DFT results

crystal  system  functional  remark  energy relative to the wurtzite-type (B4) structure [meV per formula unit]
rock-salt Zn<sub>0.67</sub>Mg<sub>0.33</sub>O with 8.33% Sc substitution and 4.17% compensating cation vacancies (both per cation site)  cell and ions relaxed to zero stress, single Zn<sub>26</sub>Mg<sub>16</sub>Sc<sub>4</sub>O<sub>48</sub> SQS cell  PBEsol  the same calculation in r2SCAN+rVV10 missed its lab check  -14.3
Zn<sub>0.67</sub>Mg<sub>0.33</sub>O in the zinc blende structure with Se on 4.17% of anion sites  cell and ions relaxed to zero stress, single Zn<sub>32</sub>Mg<sub>16</sub>O<sub>46</sub>Se<sub>2</sub> SQS cell  HSE06 on r2SCAN+rVV10 geometries  not checked against measurements  28.6
Ge-doped layered hexagonal Zn<sub>0.67</sub>Mg<sub>0.33</sub>O with charge-compensating cation vacancies (Ge on 4.17%, vacancies on 4.17% of cation sites), layers held flat  cell and ions relaxed to zero stress, single Zn<sub>28</sub>Mg<sub>16</sub>Ge<sub>2</sub>O<sub>48</sub> SQS cell  r2SCAN+rVV10  not checked against measurements  10.0
B1-phase Al<sub>0.75</sub>Sc<sub>0.25</sub>N with Ca occupying 4.17% and Hf occupying 4.17% of cation sites  cell and ions relaxed to zero stress, single Al<sub>32</sub>Sc<sub>12</sub>Hf<sub>2</sub>Ca<sub>2</sub>N<sub>48</sub> SQS cell  HSE06 on r2SCAN+rVV10 geometries  the same calculation in r2SCAN+rVV10 missed its lab check  150.3
zinc blende ZnS with Mg on 25% of the cation sites  stress-free, one quasi-random Zn36Mg12S48 cell  LDA  not checked against measurements  -0.8
layered hexagonal (held flat) Al0.75Sc0.25N with C on 2.08% of the anion sites and O on 2.08% of the anion sites  cell and ions relaxed to zero stress, single Al<sub>36</sub>Sc<sub>12</sub>CN<sub>46</sub>O SQS cell  r2SCAN+rVV10  not checked against measurements  112.8
cubic zinc-blende Al<sub>0.67</sub>Sc<sub>0.33</sub>N with 4.17% of the cations substituted by Mg and 4.17% by Ti  cell and ions relaxed to zero stress, single Al<sub>28</sub>Sc<sub>16</sub>Ti<sub>2</sub>Mg<sub>2</sub>N<sub>48</sub> SQS cell  r2SCAN  not checked against measurements  113.5
GaN with dual cation substitution by Zn (25%) and Sn (25%) in the layered-hexagonal (h-BN-type) phase, layers held planar  cell and ions relaxed to zero stress, single Ga<sub>24</sub>Zn<sub>12</sub>Sn<sub>12</sub>N<sub>48</sub> SQS cell  r2SCAN+rVV10  not checked against measurements  348.6
B1-phase Al<sub>0.67</sub>Sc<sub>0.33</sub>N with Ca occupying 4.17% and Hf occupying 4.17% of cation sites  cell and ions relaxed to zero stress, single Al<sub>28</sub>Sc<sub>16</sub>Hf<sub>2</sub>Ca<sub>2</sub>N<sub>48</sub> SQS cell  r2SCAN  the same calculation in r2SCAN+rVV10 missed its lab check  132.7
GaN with dual cation substitution by Mg (4.17%) and Sn (4.17%) in the layered-hexagonal (h-BN-type) phase, layers held planar  cell and ions relaxed to zero stress, single Ga<sub>44</sub>Mg<sub>2</sub>Sn<sub>2</sub>N<sub>48</sub> SQS cell  HSE06 on r2SCAN+rVV10 geometries  not checked against measurements  452.1
cubic zinc-blende AlN with 2.08% of the cations substituted by Li and 4.17% by Si  cell and ions relaxed to zero stress, single Al<sub>45</sub>Si<sub>2</sub>LiN<sub>48</sub> SQS cell  LDA  not checked against measurements  52.9
B1-phase AlN with Be occupying 8.33% and Sn occupying 8.33% of cation sites  cell and ions relaxed to zero stress, single Al<sub>40</sub>Be<sub>4</sub>Sn<sub>4</sub>N<sub>48</sub> SQS cell  PBEsol  the same calculation in r2SCAN+rVV10 missed its lab check  285.8
cubic zinc-blende AlN with 12.5% of the cations substituted by Be and 12.5% by Zr  cell and ions relaxed to zero stress, single Al<sub>36</sub>Be<sub>6</sub>Zr<sub>6</sub>N<sub>48</sub> SQS cell  PBEsol  not checked against measurements  43.7
layered hexagonal (held flat) GaN with Li on 16.7% of the cation sites and Ta on 16.7% of the cation sites  stress-free, one quasi-random Ga32Li8Ta8N48 cell  LDA  not checked against measurements  152.1
cubic zinc-blende Al<sub>0.67</sub>Sc<sub>0.33</sub>N with 2.08% of the cations substituted by Ca and 2.08% by Ti  cell and ions relaxed to zero stress, single Al<sub>30</sub>Sc<sub>16</sub>TiCaN<sub>48</sub> SQS cell  PBEsol  not checked against measurements  114.3
rock salt ZnO with Sc on 12.5% of the cation sites and compensating vacancies on 6.25% of the cation sites  stress-free, one quasi-random Zn39Sc6O48 cell  LDA  the same calculation in r2SCAN+rVV10 missed its lab check  52.2